Simulation summary

According to DFT-r2SCAN, the 24 In atoms in InGaZnO4 in a low-density amorphous state at 5.24 g/cm³ (defect-free, melt-quenched sample 3) (remark: not checked against measurements; a learned potential made the glass) has an In 1s XPS binding energy shift from the all-In average (initial-state approximation, mean of the 15 sites coordinated to 5 O) of 0.06 eV and an In 1s XPS binding energy shift from the all-In average (initial-state approximation, mean of the 7 sites coordinated to 6 O) of -0.29 eV.